With optB88-vdW//rev-vdW-DF2, we obtain for the reaction Ni(C2H5)Cl* → NiCl* + C2H5* on Al-terminated Ni2Al3(10-11) (remark: this method puts whole depositions too far uphill) a reaction energy (each species adsorbed separately) of -0.40 eV.